Compound, Symmetry, Functional, Result
MgZnSe2, Pnma, r2SCAN and r2SCAN+rVV10, highest polar longitudinal frequency 359 cm-1
rhombohedral chromium(III) selenide, -, DFT (r2SCAN), mean phonon frequency (Cr) 212 cm-1; mean phonon frequency (Se) 154 cm-1